Computed values

When Cu3SrSi2 (P6/mmm, #191) (on the lattice of SrPt3Si2) is calculated with DFT (PBEsol), the ρλ along the c-axis is 8.569 10⁻¹⁶ Ω m².
We ran DFT (PBEsol) on Pd2YAl (P4/mmm, #123) and found that its ρλ along the c-axis is 9.621 10⁻¹⁶ Ω m², its Poisson's ratio from the Hill-averaged bulk and shear moduli is 0.351, its polycrystalline longitudinal sound velocity is 4.671 km/s, its polycrystalline transverse sound velocity is 2.236 km/s and its Debye temperature derived from elastic moduli is 290.4 K.
When AlAg (I4_1/amd, #141) is calculated with DFT (PBEsol), the ρλ along the c-axis is 9.129 10⁻¹⁶ Ω m².
We ran r2SCAN meta-GGA on Co2SrGe2 (I4/mmm, #139) and found that its ρλ along the c-axis is 17.85 10⁻¹⁶ Ω m².
When Al3CuRh2 (P4/mmm, #123) is calculated with r2SCAN meta-GGA, the ρλ along the c-axis is 13.21 10⁻¹⁶ Ω m².
We ran r2SCAN meta-GGA on YPd3Al2 (P6/mmm) and found that its ρλ along the c-axis is 6.626 10⁻¹⁶ Ω m².
We ran r2SCAN meta-GGA on HfCo2Si2 (I4/mmm, #139) and found that its ρλ along the c-axis is 8.518 10⁻¹⁶ Ω m².
We ran r2SCAN meta-GGA on Y2RuNi (P4/mmm) and found that its ρλ along the c-axis is 12.62 10⁻¹⁶ Ω m².
When YHfNb2Ge2 (P4mm) is calculated with r2SCAN meta-GGA, the ρλ along the c-axis is 18.78 10⁻¹⁶ Ω m².
When WZrGeSi3 (P4mm, #99) (on the lattice of TaWGeSi3) is calculated with DFT (PBEsol), the ρλ along the c-axis is 20.46 10⁻¹⁶ Ω m².
When Rh5Mo (P-62m, #189) (on the lattice of MoPd5) is calculated with DFT (PBEsol), the ρλ along the c-axis is 5.028 10⁻¹⁶ Ω m².
When Rh2AgIn3 (P4/mmm) is calculated with r2SCAN meta-GGA, the ρλ along the c-axis is 11.70 10⁻¹⁶ Ω m².
We ran r2SCAN meta-GGA on Ir2LaMgGe2 (P-3m1, #164) and found that its ρλ along the c-axis is 16.17 10⁻¹⁶ Ω m².
When CuZnBa (P-6m2, #187) (on the lattice of BaAuCu) is calculated with DFT (PBEsol), the ρλ along the c-axis is 15.43 10⁻¹⁶ Ω m².
When Cu3In2 (P-3m1) is calculated with DFT (PBEsol), the ρλ along the c-axis is 13.88 10⁻¹⁶ Ω m².
We ran r2SCAN meta-GGA on Zn2AgMg (P4/mmm, #123) (on the lattice of MgPdZn2) and found that its ρλ along the c-axis is 9.035 10⁻¹⁶ Ω m².
We ran r2SCAN meta-GGA on Cu2SrSiAs (I4mm, #107) and found that its ρλ along the c-axis is 22.43 10⁻¹⁶ Ω m².
We ran r2SCAN meta-GGA on ZnNiP (I4/mmm) (on the lattice of MgNiP) and found that its ρλ along the c-axis is 25.47 10⁻¹⁶ Ω m².
When Ba2N (P4/nmm, #129) is calculated with r2SCAN meta-GGA, the ρλ along the c-axis is 376.1 10⁻¹⁶ Ω m².
We ran DFT (PBEsol) on VMoSi (P4/nmm, #129) and found that its ρλ along the c-axis is 27.41 10⁻¹⁶ Ω m².
When RhSn2 (I4/mcm) is calculated with DFT (PBEsol), the ρλ along the c-axis is 20.01 10⁻¹⁶ Ω m².
We ran DFT (PBEsol) on Ca2PdAgP2 (P-6m2) (on the lattice of Ca2PdCuP2) and found that its ρλ along the c-axis is 10020 10⁻¹⁶ Ω m².
We ran DFT (PBEsol) on VSiSb (P4/nmm, #129) (on the lattice of NbSiSb) and found that its ρλ along the c-axis is 56.78 10⁻¹⁶ Ω m².
When Ni2HfSi2 (I4/mmm, #139) (+2% uniaxial strain along [001]) is calculated with DFT (PBEsol), the ρλ along the c-axis is 7.143 10⁻¹⁶ Ω m², the strain energy is 2.752 meV/atom and the uniaxial stress (tension positive) is 3.471 GPa.
We ran DFT (PBEsol) on AlRu5 (P-62m, #189) and found that its ρλ along the c-axis is 8.420 10⁻¹⁶ Ω m².
When LaAu2AgAl2 (P-3m1) (on the lattice of SrAu2AgAl2) is calculated with DFT (PBEsol), the ρλ along the c-axis is 26.34 10⁻¹⁶ Ω m².
When TaAsP (P4/nmm, #129) is calculated with DFT (PBEsol), the ρλ along the c-axis is 22.62 10⁻¹⁶ Ω m².
When InBa2 (I4/mcm, #140) is calculated with r2SCAN meta-GGA, the ρλ along the c-axis is 23.56 10⁻¹⁶ Ω m².
When Ni2ZrSi2 (I4/mmm, #139) is calculated with r2SCAN meta-GGA, the ρλ along the c-axis is 7.128 10⁻¹⁶ Ω m².
When Rh2NbHf3 (P4/mmm, #123) is calculated with r2SCAN meta-GGA, the ρλ along the c-axis is 42.49 10⁻¹⁶ Ω m².
When AuYSi (P6_3mc, #186) is calculated with DFT (PBEsol), the ρλ along the c-axis is 22.81 10⁻¹⁶ Ω m².
We ran DFT (PBEsol) on Ta2V2GeSi (P4mm) and found that its ρλ along the c-axis is 14.30 10⁻¹⁶ Ω m².